First-principles data

The (010) facet of MnP-type ZrTe (9.3 Å thick film) was studied in PBE, where its mean density of states in a window of roughly ±0.2 eV centred on EF equals 0.650 states/eV per atom.

Within PET-OMat-S (machine-learned potential), the (11-20) facet of MnCoS2 [R-3m] (6.8 Å thick film) is found to have a surface energy per unit area of 0.7 J m⁻².

Within PET-OMat-S (machine-learned potential), ScIn2Ga3Al6P12 [P1] is found to have a formation enthalpy of -0.5 eV atom⁻¹.

Within WC, B11 TiAg [P4/nmm] is found to have a mean density of states in a window of roughly ±0.2 eV centred on EF of 0.463 states/eV per atom and a mean carrier speed at the Fermi energy of 3.955 10⁵ m/s.

CuSeO4 [Cmcm] was studied in MACE-MPA-0 (machine-learned potential), where its volume equals 13 Å^3/atom.

Within r2SCAN, the (110) facet of rock-salt HfN (11.3 Å thick film) is found to have a work function φ of 3.7 eV. Experimentally, HfN (Fm-3m) has a work function of 3.7 eV.

Within PBE+D3(BJ), W3MoS7Se [P3m1] is found to have a computed maximum gap around the Fermi energy of 0.552 eV and a computed HOMO-LUMO gap of 0.552 eV.

Within PBEsol, a (100)-oriented slab of InBi (ca. 12 Å thick, outermost bismuth exchanged for antimony) is found to have a mean density of states in a window of roughly ±0.2 eV centred on EF of 0.439 states/eV per atom.

Within r2SCAN, the (10-10) surface of HfZr2N3 [P-3m1] (5.6 Å film) (remark: doubtful: it includes the strain energy of another functional's geometry) is found to have a surface energy per unit area of 2.6 J m⁻².

The (11-20) surface of Sn2SiGe3 [P3m1] (8.5 Å film, hydrogen-capped) was studied in WC, where its computed band gap equals 0.8 eV.

Within PBE+D3(BJ), In9Ga3Se6TeS5 [P31m] is found to have a formation enthalpy of -0.5 eV atom⁻¹.

Within r2SCAN, a neutral vacant In site (4-fold site) in InAlO3 [Cm] (30-atom supercell) is found to have a total magnetic moment per cell of 3 Bohr magnetons.